Computed values

compound  symmetry  case  functional  remark  result
amorphous InGaZnO4 surface with an OH density of 6.9 nm⁻²  -  reaction O-SiH2(NHtBu)* + H2O → O-SiH2(OH)* + tBuNH2 (co-reactant's ligand exchange; following O-H* + SiH2(NHtBu)2 → O-SiH2(NHtBu)* + tBuNH2; the grafted Si is bonded to one O of the surface), periodic surface cell, 1.16 nm²  transition-state theory on ωB97M-V//r²SCAN+rVV10  r2SCAN+rVV10 missed its lab check on barriers; one patch of a glass that a learned potential made  log10 of the reaction rate per free site in s⁻¹ from the gas at 1 Torr and 100 °C 1.9; log10 of the reaction rate per free site in s⁻¹ from the gas at 1 Torr and 200 °C 1.8; log10 of the reaction rate per free site in s⁻¹ from the gas at 1 Torr and 300 °C 1.7; log10 of the reaction rate per free site in s⁻¹ from the gas at 1 Torr and 400 °C 1.6; log10 k_ads→TS (k in s⁻¹) at 100 °C 5.2; log10 k_ads→TS (k in s⁻¹) at 200 °C 6.7
periodic stack of TiO2 and GeO2 (110) layers sharing one rutile lattice  -  1 and 3 cation planes in turn, stress-free, space group Pmmm, the ideal rutile cell's axes a ≤ b  r²SCAN+rVV10  this method missed its lab check; functionals disagree on whether it's polar; undoped rutile TiO2 comes out much too soft  wavenumber of the soft transverse optical phonon polarised along a 280 cm⁻¹; ω_soft (E ∥ b) 280 cm⁻¹; soft-mode frequency along the c axis 42 cm⁻¹; soft-mode share of the a-axis lattice permittivity 0.18; relative contribution of the soft mode to the lattice dielectric constant along b 0.18; proportion of the ionic dielectric response along c arising from the soft phonon 0.89
H-precovered GaN(000-1), reaction site excepted  -  reaction C2H5* → C2H5(g) (desorption of a radical) at a surface N atom, 3/4 ML H, with an H-terminated N neighbour, 1.05 nm² supercell  RPBE//r²SCAN+rVV10  not checked against measurements  energy cost of desorption 2.92 eV
gaseous IrF2(OH)  -  name: difluoro(hydroxo)iridium  ωB97X-D3(BJ)  -  Ir–F interatomic distance (central atom to ligand) 1.851 Å; iridium–oxygen distance 1.860 Å; angle between two Ir–F bonds 164 degrees; angle between the Ir–F and Ir–O bonds 98 degrees
SiMe3(NHSiMe3) adsorbed on α-cristobalite SiO2(101) with 2.4 OSiMe3 and 2.4 OH per nm²  -  undissociated, 0.61 molecules/nm²  r²SCAN+rVV10  one of several forms of this termination  net atoms-in-molecules (Bader) charge on the adsorbate 0.00 e; E_vac(after adsorption) − E_vac(before adsorption) 0.07 eV
an isolated pair of neutral Ca and Ru atoms  -  lowest electronic state found, classical scattering by the repulsive part of the potential, by centre-of-mass energy  scalar-relativistic ωB97M-V  not checked against measurements  transport cross section at 100 eV 3.75 Å²; transport cross section at 300 eV 2.39 Å²; transport cross section at 1000 eV 1.32 Å²; transport cross section at 3000 eV 0.655 Å²
atomic N adsorbed on aminated monoclinic HfO2(001), with 3.8 bridging NH2 and 3.8 bridging OH per nm²  -  coverage 0.95 per nm², reacted: N2H2 (with NH2 from the surface, on Hf)  rev-vdW-DF2//r²SCAN+rVV10  not checked against measurements; the surface is metastable, as it has a lower form; other products may be lower  reaction energy for chemisorption from the gas, with reaction at the surface (negative = exothermic) -3.16 eV
Si(111) with an on-top H monolayer (one per top Si) in which Cl replaces H at an areal density of 2.6 nm⁻²  -  recoil ejection of SiCl from the surface, single 9.603 eV recoil event, entire SiCl fragment knocked perpendicularly away from the surface, initially held by 3 Si–Si bonds with its Si atom 2.08 Å lower than the highest atom, lateral cell area 1.15 nm², 0 K  r²SCAN molecular dynamics  -  outward normal displacement Δz of SiCl at 124.17 fs 3.53 Å
the reaction SiOC(CH3)(CHC(CH3)(O))* → acac* + Si* on Ru(10-11)  -  acac: acetylacetonate  RPBE//rev-vdW-DF2  not checked against measurements  ΔE_rxn (species adsorbed separately) -0.30 eV
vanadium disilicide (VSi2)  P6_222  (11-22) slab, outer planes as cut: VSi2/Si/VSi/VSi2 at depths of 0.0/1.2/1.3/1.6 Å  rev-vdW-DF2  not checked against measurements  γ_surf 2.53 J/m²
amorphous WO3 surface bearing 4.1 OH groups per square nanometer, a model of the native oxide on W metal  -  inhibitor layer of ethanol (bound by EtOH + OH* → C2H5O* + H2O), simulation cell cross-section 1.46 nm²  ωB97M-V//r²SCAN+rVV10  r2SCAN+rVV10 missed its lab check on layers' densities and losses; another form might fill its gaps; one patch of a glass that a learned potential made; this layer may not form  saturation uptake per unit area, until sites run out or further molecules gain over 0.5 eV less than the first 3.4 molecules per nm²
F on O's site in amorphous In-Ga-Zn oxide (In:Ga:Zn = 2:1:2)  -  charge -1, as a fluoride ion, with two electrons trapped near it, with F bonded to Ga at 1.83 Å, In at 2.27 Å, Zn at 2.41 Å  r2SCAN  a learned potential made the glass; in a larger cell the conduction band may take its electrons  highest harmonic LVM wavenumber of the defect in a rigid host 488 cm⁻¹; net charge on that F (Bader partitioning) -0.79 e